compound	system	method	remark	stretching force constant between Mn and C (the 3 nearest C) [eV/Å²]	stretching force constant between Mn and C (the 4th nearest C) [eV/Å²]
4H-SiC	Mn-on-Si substitution, 4H, site Si_k, q = -1, 2S = 4	DFT (PBEsol)	its small supercell probably lowers the symmetry; rough, as its electronic state depends on the k-points; rough, as an atom is too loosely held to be harmonic; sensitive to a small gap between the defect's levels	8.3	7.5